Computed values

Task: estimate the HSE12 result for L12 HfIr3 (at p = 2 GPa).
Answer: softest optical mode frequency at q = 0 (negative if unstable) 146.7 cm⁻¹